First-principles data

Formula	Symmetry	Theory	Result
Zr7Ta	#225	r2SCAN	ε2 at 3 eV excluding the intraband (Drude) term 16; ε2 at 5 eV excluding the intraband (Drude) term 7.9
CuMn3I8	#12	r²SCAN+U+rVV10	number of electrons in occupied 3d states per Cu atom 9.6; Cu 3d-band center vs. EF (occupied states) -2.25 eV; number of electrons in occupied 3d states per Mn atom 5.2; Mn 3d-band center vs. EF (occupied states) -4.08 eV; number of electrons in occupied 5p states per I atom 5.5; I 5p-band center vs. EF (occupied states) -2.25 eV
Ba3Ag4Au4	#71	r2SCAN	unscreened Drude plasma frequency ħω_p 3.54 eV; minimum unscreened plasma energy over polarizations 2.73 eV; energy of the lowest plasmon mode 7.25 eV; plasmonic quality factor −ε1/ε2 at 633 nm 0.63; solar absorptance of an opaque sample 43 %; luminous transmittance T_lum for a 10 nm thin film 45 %
Mg3Pt5	#65	r2SCAN	unscreened Drude plasma frequency ħω_p 5.07 eV; minimum unscreened plasma energy over polarizations 4.81 eV; energy of the lowest plasmon mode 19.32 eV; plasmonic quality factor −ε1/ε2 at 633 nm 0.29; solar absorptance of an opaque sample 34 %; luminous transmittance T_lum for a 10 nm thin film 23 %
Hf2Ta3Ru	#194	r2SCAN	ħω_p 2.99 eV; root-mean-square Fermi velocity 4.11 ×10⁵ m/s; ρ0 × λ 24.1 ×10⁻¹⁶ Ω m²; smallest intraband plasma frequency 1.96 eV; ωp,max 3.39 eV; electrical resistivity times electron mean free path (ρ·λ) for transport along the best axis 19.4 ×10⁻¹⁶ Ω m²
C8H16Au2N8Zn	C2/m	r²SCAN+rVV10	second-order elastic constant C11 56.4 GPa; second-order elastic constant C12 10.2 GPa; second-order elastic constant C13 7.9 GPa; second-order elastic constant C22 32.9 GPa; second-order elastic constant C23 10.0 GPa; second-order elastic constant C33 16.5 GPa
RbCmSiS4	Pnma	r²SCAN+rVV10	atomic volume 25.5 Å3/atom
Ti2Sn3	#64	r2SCAN	real part ε1 of the complex permittivity for 633 nm light 3.0; imaginary dielectric function ε2(633 nm) 23